DFT results

r2SCAN+rVV10 gives the (111) surface of Laves phase CsBi2 [Fd-3m] a surface energy σ of 0.33 J/m². DFT (r2SCAN) gives the (130) surface of ZrTi2Bi [Cmcm] a surface energy σ of 1.19 J/m². r2SCAN+rVV10 gives the (116) surface of chalcopyrite ZnSnAs2 [I-42d] a surface energy σ of 0.87 J/m². DFT (r2SCAN) predicts that the (111) surface of MgHfIr2 [Fm-3m] has a surface energy σ of 2.65 J/m². r2SCAN+rVV10 predicts that a (2-1-16)-oriented Ag3SnTe3 surface [R-3] has a surface energy σ of 0.42 J/m². DFT (r2SCAN) gives a (111)-oriented Heusler Ni2VAl surface (nonmagnetic calculation) a surface energy σ of 2.31 J/m². DFT (r2SCAN) predicts that the (001) surface of AgCuCdSiS4 [I-4] (remark: may be polar) has a surface energy σ of 1.15 J/m². r2SCAN+rVV10 predicts that a (10-2)-oriented In6S7 surface [P21/m] has a surface energy σ of 0.43 J/m². r2SCAN+rVV10 gives a (110)-oriented KOs2O6 surface [P-1] a surface energy σ of 0.99 J/m². DFT (r2SCAN) gives the (0001) surface of V4C3H [R-3m] a surface energy σ of 2.00 J/m². DFT (r2SCAN) gives a (331)-oriented Ti3Zn3N surface [Fd-3m] a surface energy σ of 2.11 J/m². r2SCAN+rVV10 predicts that a (110)-oriented K3SbTe3 surface [P213] has a surface energy σ of 0.29 J/m². DFT (r2SCAN) gives the (100) surface of Zn3BeSe4 [P-43m] a surface energy σ of 0.66 J/m². DFT (r2SCAN) predicts that a (001)-oriented Y2MgCu2 surface [P4/mbm] has a surface energy σ of 1.18 J/m². DFT (r2SCAN) gives a (100)-oriented MnFe14Si surface [Cmmm] a surface energy σ of 2.28 J/m². r2SCAN+rVV10 predicts that a (111)-oriented half-Heusler LiBeSb surface has a surface energy σ of 0.83 J/m². DFT (r2SCAN) predicts that a (100)-oriented Mn3GaN surface [Pm-3m] has a surface energy σ of 1.15 J/m². r2SCAN+rVV10 predicts that a (100)-oriented ordered BaHf0.5Ti0.5O3 surface [P4mm] has a surface energy σ of 1.62 J/m². DFT (r2SCAN) gives a (010)-oriented ZnRuO4 surface [P2/c] a surface energy σ of 0.59 J/m². DFT (r2SCAN) predicts that the (100) surface of B20 FeGe [P213] has a surface energy σ of 1.31 J/m². r2SCAN+rVV10 predicts that a (001)-oriented Ag2HgGeTe2Se2 surface [C2] has a surface energy σ of 0.36 J/m². r2SCAN+rVV10 gives a (10-10)-oriented ordered ZnTe0.5Se0.5 surface [P3m1] a surface energy σ of 0.40 J/m². DFT (r2SCAN) predicts that a (001)-oriented Y12Ag5In surface [Immm] has a surface energy σ of 1.09 J/m². DFT (r2SCAN) predicts that a (510)-oriented Zr5O2 surface [C2/c] has a surface energy σ of 1.74 J/m². DFT (r2SCAN) gives a (411)-oriented Lu3Sb5O12 surface [I-43m] (remark: perhaps lowered by a distortion) a surface energy σ of 0.94 J/m². r2SCAN+rVV10 predicts that a (211)-oriented AgInSiSe4 surface [I-4] has a surface energy σ of 0.52 J/m². r2SCAN+rVV10 predicts that the (111) surface of Hg3Cd8CrTe12 [P1] has a surface energy σ of 0.40 J/m². DFT (r2SCAN) gives a (210)-oriented HfMoSi surface [Pnma] a surface energy σ of 2.30 J/m². DFT (r2SCAN) gives a (111)-oriented Al5Ge surface [Cmmm] a surface energy σ of 0.86 J/m². r2SCAN+rVV10 gives a (20-25)-oriented SnAs3 surface [R-3m] a surface energy σ of 0.54 J/m². DFT (r2SCAN) gives a (131)-oriented Pd4Te surface [Fdd2] a surface energy σ of 1.06 J/m². RPBE gives a (2-1-12)-oriented Pd7Ag2 surface [P-31m] a surface energy σ of 1.09 J/m².